Ta₂HfNbCo₆Ge₂ (No. 156) was studied in optB88-vdW, where its density of states within about 0.4 eV of the Fermi level equals 1.094 states/eV per atom. Mo₄S₅SeTe₂ (No. 156) (at 2 GPa) was studied in PBE+D3(BJ) (remark: doubtful), where its density of states within about 0.4 eV of the Fermi level equals 0.116 states/eV per atom. Within DFT-LDA, K3NaCrCl6 (R-3m) (at 2 GPa) is found to have a density of states within about 0.4 eV of the Fermi level of 0.215 states/eV per atom, a spin polarisation near the Fermi level of 100 % and a largest spin moment on one atom of 3.930 μB. W2MoZrS8 (P-6m2) was studied in r2SCAN+rVV10, where its density of states within about 0.4 eV of the Fermi level equals 0.136 states/eV per atom. Within AM05, Ba8Bi2AsP (Amm2) is found to have a density of states within about 0.4 eV of the Fermi level of 0.544 states/eV per atom. Within WC, WMo₂N₃ (No. 194) (-1.6% biaxial strain in the (0001) plane) is found to have a density of states within about 0.4 eV of the Fermi level of 0.458 states/eV per atom. Within DFT (PBEsol), PbOSe (P213) (remark: doubtful) is found to have a density of states within about 0.4 eV of the Fermi level of 0.277 states/eV per atom. Within revTPSS, NiAuIn₂ (No. 10) is found to have a density of states within about 0.4 eV of the Fermi level of 0.375 states/eV per atom. Within DFT (PBEsol), skutterudite LaRu₄P₁₂ (-1.5% biaxial strain in the (001) plane) is found to have a density of states within about 0.4 eV of the Fermi level of 0.165 states/eV per atom, an energy relative to the unstrained cell of 7.921 meV/atom and a mean in-plane stress, positive in tension of -5.550 GPa. VO₂ (No. 26) (on the lattice of MnO2) was studied in DFT (PBE), where its density of states within about 0.4 eV of the Fermi level equals 0.736 states/eV per atom and its largest spin moment on one atom equals 0.678 μB. A sheet of As was studied in PBEsol+D3(BJ) (remark: doubtful: it relaxed to a cell whose proportions differ from the given one's by over 8%), where its density of states within about 0.4 eV of the Fermi level equals 0.102 states/eV per atom. NiCu (No. 59) was studied in RPBE (remark: doubtful), where its density of states within about 0.4 eV of the Fermi level equals 1.027 states/eV per atom, its spin polarisation near the Fermi level equals -44.10 % and its energy relative to the P-6m2 order equals 5.663 meV/atom. Within rev-vdW-DF2, WMo₂ReS₈ (No. 25) (+1.2% uniaxial strain along [010]) is found to have a density of states within about 0.4 eV of the Fermi level of 0.237 states/eV per atom, an energy relative to the unstrained cell of 0.226 meV/atom and a uniaxial stress, positive in tension of 0.546 GPa. RuRhCo₂Al₄ (No. 25) (+1.5% uniaxial strain along [001]) was studied in WC, where its density of states within about 0.4 eV of the Fermi level equals 0.406 states/eV per atom. Within r2SCAN meta-GGA, NiCo₂Se₄ (No. 227) is found to have a density of states within about 0.4 eV of the Fermi level of 0.503 states/eV per atom. MoTiS4 (P-3m1) (+3% biaxial strain in the (0001) plane, other dimensions held) was studied in GFN1-xTB (tight binding) (remark: doubtful: it relaxed to a cell whose proportions differ from the given one's by over 8%), where its density of states within about 0.4 eV of the Fermi level equals 0.500 states/eV per atom, its energy relative to the unstrained cell equals 17.53 meV/atom and its mean in-plane stress, positive in tension equals 4.898 GPa. Within revPBE+D3(BJ), Sn₄S₃SeTe₄ (No. 156) (+1.8% shear strain between [11-20] and [1-100]) (remark: doubtful: the average over energy may be far from the value at the Fermi level itself, and can even change the other way) is found to have a density of states within about 0.4 eV of the Fermi level of 0.392 states/eV per atom. Within DFT-LDA, NbWAl₁₀ (No. 149) (+1.5% biaxial strain in the (0001) plane) (remark: doubtful) is found to have a density of states within about 0.4 eV of the Fermi level of 0.313 states/eV per atom. PdPt3Ni4Si8 (Pm) was studied in DFT (PBEsol), where its density of states within about 0.4 eV of the Fermi level equals 0.283 states/eV per atom. Mn5Si3-type Ta₅Si₃ (+1% biaxial strain in the (0001) plane) was studied in DFT (PBEsol), where its density of states within about 0.4 eV of the Fermi level equals 0.648 states/eV per atom. Within BLYP, In₄GaAs₃N₈ (No. 156) is found to have a density of states within about 0.4 eV of the Fermi level of 0.114 states/eV per atom. Within DFT (PBE), TiTaNbC₃ (No. 156) is found to have a density of states within about 0.4 eV of the Fermi level of 0.316 states/eV per atom. Within DFT (PBEsol), TiSn₃S₄Se₄ (No. 12) (-2.4% uniaxial strain along [001]) is found to have a density of states within about 0.4 eV of the Fermi level of 0.263 states/eV per atom, an energy relative to the unstrained cell of 3.285 meV/atom and a uniaxial stress, positive in tension of -1.544 GPa. Ti₃MoSi₂C₆ (No. 5) (+1% biaxial strain in the (001) plane) was studied in DFT (PBEsol), where its density of states within about 0.4 eV of the Fermi level equals 0.456 states/eV per atom, its energy relative to the unstrained cell equals 1.480 meV/atom and its mean in-plane stress, positive in tension equals 1.903 GPa. Within DFT-LDA, TaWCrC (No. 187) is found to have a density of states within about 0.4 eV of the Fermi level of 0.767 states/eV per atom and an energy relative to the P-3m1 order with 0% unlike pairs of -1.725 meV/atom. Within DFT (PBEsol), ordered NiSi₀.₂₅Ge₀.₇₅ (No. 31) (+3% uniaxial strain along [001], other dimensions held) is found to have a density of states within about 0.4 eV of the Fermi level of 0.331 states/eV per atom and a uniaxial stress, positive in tension of 5.537 GPa. W3GeO8 (Pmmm) was studied in r2SCAN meta-GGA, where its density of states within about 0.4 eV of the Fermi level equals 0.378 states/eV per atom. Within DFT (PBEsol), CPb₃ (No. 6) is found to have a density of states within about 0.4 eV of the Fermi level of 0.396 states/eV per atom. HfZr₂WCl₁₂ (No. 166) was studied in DFT (PBEsol) (remark: doubtful), where its density of states within about 0.4 eV of the Fermi level equals 0.435 states/eV per atom. ZrCo₆Ge₄Si₂ (No. 187) was studied in TPSS, where its density of states within about 0.4 eV of the Fermi level equals 0.637 states/eV per atom. Within DFT (PBEsol), Ag2W3O9 (P-3m1) is found to have a density of states within about 0.4 eV of the Fermi level of 0.179 states/eV per atom. Within DFT (PBE), W₃MoGe₃Si₅ (No. 99) (-1.2% biaxial strain in the (001) plane) is found to have a density of states within about 0.4 eV of the Fermi level of 0.176 states/eV per atom.